First-principles data

* ordered PbSe1.5S0.5 (Fmm2): TPSS (remark: doubtful: the cell and its end members may not have kept one structure) excess enthalpy over a mechanical mixture of I4/mcm PbSe2 and I4/mcm PbS2 10.84 meV atom⁻¹